When MnRh (Pm-3m, no. 221) is calculated with DFT (PBEsol), the density of states within about 0.2 eV of the Fermi level is 0.757 states/eV per atom, the mean Fermi velocity is 4.191 10⁵ m/s, the spin polarisation near the Fermi level is 76.01 % and the largest spin moment on one atom is 3.311 μB. When MnRh (tetragonal CuAu (L1_0) type, P4/mmm) is measured, the ordered moment is 2.3 μB (for Mn, 77 K, neutron diffraction).
We ran WC on 1T-PdSe₂ and found that its calculated band gap is 0.00 eV. In the lab, PdSe2 (orthorhombic, Pbca) shows a band gap of 0.4 eV (polycrystal, thermal gap, p-type).
When TiTa₂NbS₈ (P2/m, no. 10) is calculated with rVV10, the bulk modulus is 47 GPa.
We ran MN12-SX on Ir₂GaB₂ (I4/mmm, no. 139) and found that its density of states within about 0.2 eV of the Fermi level is 0.297 states/eV per atom.
When Ca₂SnPbAsP (P4mm, no. 99) is calculated with DFT (PBEsol), the calculated band gap is 0.00 eV.
When Rb₂NiCl₅ (I4mm, no. 107) is calculated with HISS, the elastic Debye temperature is 156.8 K.
When C₃₂H₃₄N₂O₂S₂ (P-1, no. 2) is calculated with DD-PBE0, the calculated band gap is 2.05 eV.
We ran r2SCAN meta-GGA on ScInPbCl6 (P312) and found that its energy of formation is -1.74 eV per atom.
When monoclinic CBr4 (C2/c) (at 2 GPa) is calculated with HSE06+D3(BJ) (remark: without LO-TO splitting), the top optical phonon is 706 cm⁻¹.
We ran GFN1-xTB (tight binding) on Ga7N2P2As3 (Cm) and found that its volume is 19.9 Å³ per atom.
When TiTa₇ (P4/mmm, no. 123) (+2% uniaxial strain along [001]) is calculated with r2SCAN meta-GGA, the density of states within about 0.2 eV of the Fermi level is 1.475 states/eV per atom, the energy relative to the unstrained cell is 2.758 meV/atom and the uniaxial stress, positive in tension is 2.173 GPa.
When KO (Cmce, no. 64) is calculated with r2SCAN meta-GGA, the mean electron mass is 1.01 electron masses.
When AgNaIn₂Se₄ (I-42m, no. 121) is calculated with HSE06 hybrid DFT, the energy of formation is -0.73 eV per atom.
We ran DFT-LDA on PdAu₂Zn₅ (I4/mmm, no. 139) (at 8 GPa) and found that its calculated band gap is 0.00 eV.
When ordered GaTe₀.₂₅Se₀.₇₅ (Cm, no. 8) (+1.6% uniaxial strain along [010]) is calculated with r²SCAN+D3(BJ), the hole mass (harmonic mean over directions) is 0.298 m_e, the energy relative to the unstrained cell is 1.653 meV/atom and the uniaxial stress, positive in tension is 1.311 GPa.
We ran HSE06 hybrid DFT on Nb2CoAl4 (Cm) (spins ferromagnetic) and found that its net moment is 0.26 μB per atom.
We ran DFT (PBEsol) on MgScIr₄ (F-43m, no. 216) (+1% uniaxial strain along [111], other dimensions held) and found that its density of states within about 0.2 eV of the Fermi level is 0.899 states/eV per atom, its energy relative to the unstrained cell is 1.881 meV/atom and its uniaxial stress, positive in tension is 3.656 GPa.
When tetragonal LaOF (P4/nmm, no. 129) is calculated with HSE06 hybrid DFT, the calculated smallest direct gap is 6.497 eV.
When CsClF (I4/mmm, no. 139) is calculated with HSE06 hybrid DFT, the calculated smallest direct gap is 4.837 eV.
We ran LAK on RaPtCl₆ (R-3m, no. 166) and found that its median energy of the optical transitions is 7.629 eV.
We ran DFT (PBEsol) on ordered InAl₀.₅Ga₂.₅P₃Bi (Pm, no. 6) and found that its energy of formation is -0.15 eV per atom.
We ran r2SCAN meta-GGA on YZr₃N₄ (P6₃/mmc, no. 194) and found that its bulk modulus is 234 GPa.
We ran PBEsol+DMFT on LiMn₃C (Pm-3m, no. 221) and found that its calculated band gap is 0.00 eV.
When Rh₈Fe (I4/mmm, no. 139) is calculated with SevenNet-l3i5 (machine-learned potential), the energy of formation is -0.01 eV per atom.
We ran r²SCAN+D3(BJ) on CBrN (Pmmn) (at 1.5 GPa) (remark: doubtful) and found that its hole mass (harmonic mean over directions) is 1.484 m_e.
When YCO (C2/m, no. 12) is calculated with PBEsol+SOC, the mean electron mass is 0.78 electron masses.
When ordered Ca₂Au₂As₀.₅P₀.₅Bi (P3m1, no. 156) is calculated with r2SCAN meta-GGA, the volume is 24.2 Å³ per atom.
We ran mBEEF on WTa₂S₄Se₂ (P-6m2, no. 187) (remark: doubtful: it includes the strain energy of another functional's geometry) and found that its energy of formation is -0.84 eV per atom.
When NpCuPO (P4/nmm, no. 129) is calculated with SCAN+rVV10, the net moment is 0.76 μB per atom.
We ran OFR2 on VMn₂Ge (P4/mmm, no. 123) (-1.2% biaxial strain in the (100) plane) and found that its net moment is 0.25 μB per atom.
We ran rev-vdW-DF2 on SbAsSe₄ (P-1, no. 2) (remark: doubtful: this method may have relaxed the cell to another structure than the given one) and found that its calculated smallest direct gap is 0.510 eV.
When Co4SiGe (Pmc21) is calculated with DFT (PBEsol), the net moment is 0.18 μB per atom.